First-principles data

Crystal; Symmetry; Theory; Remark; BiInO3–BiInS3 mixing energy (R-3 endmembers as reference) [meV atom⁻¹]
Bi2In2SO5; P1; r2SCAN+D3(BJ); doubtful: it includes the strain energy of another functional's geometry; 54.21